| Formula | Symmetry | System | Functional | Remark | Result |
|---|---|---|---|---|---|
| KAg2PS4 | I-42m | gap: HSE06, wavelength: 193, period: 100, width: 30, height: 150 | Meep, on r2SCAN with the gap of HSE06 | - | wire-grid polarisation extinction ratio for 193 nm light 32.6 dB; TM transmittance of the wire-grid polarizer at 193 nm 27 % |
| BiCdO2Br | Pnma | - | Meep, on r2SCAN with the gap of HSE06 | - | wire-grid polarisation extinction ratio for 193 nm light 38.2 dB; TM transmittance of the wire-grid polarizer at 193 nm 25 % |
| BiMnSbO6 | P312 | - | Meep, on r2SCAN+rVV10 with the gap of HSE06 | - | wire-grid polarisation extinction ratio for 193 nm light 37.6 dB; TM transmittance of the wire-grid polarizer at 193 nm 25 % |
| Nd2WO6 (neodymium oxytungstate) | P2_12_12_1 | - | Meep, on r2SCAN+U with the gap of HSE06 | - | wire-grid polarisation extinction ratio for 193 nm light 46.0 dB; TM transmittance of the wire-grid polarizer at 193 nm 28 % |
| KBa11Ru3OsH24O3F | Pm | - | Meep, on r2SCAN with the gap of HSE06 | - | wire-grid polarisation extinction ratio for 193 nm light 49.9 dB; TM transmittance of the wire-grid polarizer at 193 nm 28 % |
| brannerite cadmium metavanadate | - | gap: HSE06, wavelength: 193, period: 100, width: 30, height: 150 | an index that was given by hand | with an index that was given by hand | wire-grid polarisation extinction ratio for 193 nm light 56.9 dB; TM transmittance of the wire-grid polarizer at 193 nm 28 %; Re(ñ) of the film at 193 nm 2.20; imaginary part of the film's refractive index at 193 nm 1.17 |
| LiY6Al3S14 | P3 | - | Meep, on r2SCAN with the gap of HSE06 | - | wire-grid polarisation extinction ratio for 193 nm light 31.7 dB; TM transmittance of the wire-grid polarizer at 193 nm 25 % |
| CdIn2SnN4 | Pmn2_1 | - | Meep, on r2SCAN+rVV10 with the gap of HSE06 | - | wire-grid polarisation extinction ratio for 193 nm light 40.6 dB; TM transmittance of the wire-grid polarizer at 193 nm 29 % |
| BaMg2N2 | P-3m1 | - | Meep, on r2SCAN with the gap of HSE06 | - | wire-grid polarisation extinction ratio for 193 nm light 37.3 dB; TM transmittance of the wire-grid polarizer at 193 nm 25 % |
| ZnAs2Br2 | R-3m | - | Meep, on r2SCAN with the gap of HSE06 | - | wire-grid polarisation extinction ratio for 193 nm light 29.2 dB; TM transmittance of the wire-grid polarizer at 193 nm 27 % |
| CaAl2C2 | P-3m1 | gap: own, wavelength: 193, period: 100, width: 30, height: 150 | Meep, on r2SCAN | - | wire-grid polarisation extinction ratio for 193 nm light 31.3 dB; TM transmittance of the wire-grid polarizer at 193 nm 25 % |
| RbBa4Zr4N8F | I4/mmm | - | Meep, on r2SCAN with the gap of HSE06 | - | wire-grid polarisation extinction ratio for 193 nm light 43.8 dB; TM transmittance of the wire-grid polarizer at 193 nm 27 % |
| La7Mg2N8 | P-3m1 | - | Meep, on r2SCAN | - | wire-grid polarisation extinction ratio for 193 nm light 37.4 dB; TM transmittance of the wire-grid polarizer at 193 nm 26 % |
| YIrH6 | P3_221 | - | Meep, on r2SCAN with the gap of HSE06 | - | wire-grid polarisation extinction ratio for 193 nm light 34.8 dB; TM transmittance of the wire-grid polarizer at 193 nm 25 % |
| Ni3Sc12N12H2 | Immm | - | Meep, on r2SCAN | - | wire-grid polarisation extinction ratio for 193 nm light 34.0 dB; TM transmittance of the wire-grid polarizer at 193 nm 25 % |
| MgIn3ON3 | Pmc2_1 | - | Meep, on r2SCAN+rVV10 with the gap of HSE06 | - | wire-grid polarisation extinction ratio for 193 nm light 47.3 dB; TM transmittance of the wire-grid polarizer at 193 nm 28 % |
| Ba3Sr2Ge2N6 | C2/c | - | Meep, on r2SCAN with the gap of HSE06 | - | wire-grid polarisation extinction ratio for 193 nm light 55.4 dB; TM transmittance of the wire-grid polarizer at 193 nm 28 % |
| Sr2NiO4 | Fd-3m | - | Meep, on r2SCAN | - | wire-grid polarisation extinction ratio for 193 nm light 5.7 dB; TM transmittance of the wire-grid polarizer at 193 nm 59 % |
| NaSrCaGeN3 | C2/m | - | Meep, on r2SCAN with the gap of HSE06 | - | wire-grid polarisation extinction ratio for 193 nm light 60.8 dB; TM transmittance of the wire-grid polarizer at 193 nm 28 % |
| Ni2MnS3 | P6_3/mmc | gap: HSE06, wavelength: 193, period: 100, width: 30, height: 150 | an index that was given by hand | with an index that was given by hand | wire-grid polarisation extinction ratio for 193 nm light 48.3 dB; TM transmittance of the wire-grid polarizer at 193 nm 27 %; Re(ñ) of the film at 193 nm 2.23; imaginary part of the film's refractive index at 193 nm 1.21 |
| Sr2GaNbO6 | I4/m | - | Meep, on r2SCAN with the gap of HSE06 | - | wire-grid polarisation extinction ratio for 193 nm light 42.8 dB; TM transmittance of the wire-grid polarizer at 193 nm 28 % |
| CuNbO3 | R3c | gap: HSE06, wavelength: 193, period: 100, width: 30, height: 150 | an index that was given by hand | with an index that was given by hand | wire-grid polarisation extinction ratio for 193 nm light 62.0 dB; TM transmittance of the wire-grid polarizer at 193 nm 28 %; Re(ñ) of the film at 193 nm 2.22; imaginary part of the film's refractive index at 193 nm 1.17 |
| Sc4Ga4Ti7GeNb4Sb4O48 | Cm | - | Meep, on r2SCAN with the gap of HSE06 | - | wire-grid polarisation extinction ratio for 193 nm light 53.8 dB; TM transmittance of the wire-grid polarizer at 193 nm 28 % |
| Y2AlTe2Cl5 | C2/m | - | Meep, on r2SCAN with the gap of HSE06 | - | wire-grid polarisation extinction ratio for 193 nm light 37.4 dB; TM transmittance of the wire-grid polarizer at 193 nm 26 % |
| LiCuFeSnS4 | Pc | - | Meep, on r2SCAN with the gap of HSE06 | - | wire-grid polarisation extinction ratio for 193 nm light 41.9 dB; TM transmittance of the wire-grid polarizer at 193 nm 26 % |
| CuCrO4 (copper(II) chromate) | Cmcm | - | Meep, on r2SCAN+U with the gap of HSE06 | - | wire-grid polarisation extinction ratio for 193 nm light 36.1 dB; TM transmittance of the wire-grid polarizer at 193 nm 27 % |
| Ca5MgZn8O2N8 | P6_3mc | gap: own, wavelength: 193, period: 100, width: 30, height: 150 | Meep, on r2SCAN | - | wire-grid polarisation extinction ratio for 193 nm light 35.8 dB; TM transmittance of the wire-grid polarizer at 193 nm 28 % |
| SbOCl | R-3 | - | Meep, on r2SCAN+rVV10 with the gap of HSE06 | - | wire-grid polarisation extinction ratio for 193 nm light 38.3 dB; TM transmittance of the wire-grid polarizer at 193 nm 27 % |
| AlHfNbO6 | P4_2nm | gap: HSE06, wavelength: 193, period: 100, width: 30, height: 150 | Meep, on r2SCAN with the gap of HSE06 | - | wire-grid polarisation extinction ratio for 193 nm light 26.2 dB; TM transmittance of the wire-grid polarizer at 193 nm 28 % |
| Sn17Te7S24Cl20 | P1 | - | Meep, on r2SCAN+rVV10 with the gap of HSE06 | - | wire-grid polarisation extinction ratio for 193 nm light 34.0 dB; TM transmittance of the wire-grid polarizer at 193 nm 27 % |
| MnTi2O5 | Cmcm | gap: G0W0, wavelength: 193, period: 100, width: 30, height: 150 | Meep, on r2SCAN+U with the gap of VASP's G0W0@r2SCAN | - | wire-grid polarisation extinction ratio for 193 nm light 32.1 dB; TM transmittance of the wire-grid polarizer at 193 nm 30 % |
| CuNb2O6 | Pbcn | - | Meep, on r2SCAN+U with the gap of HSE06 | - | wire-grid polarisation extinction ratio for 193 nm light 36.1 dB; TM transmittance of the wire-grid polarizer at 193 nm 21 % |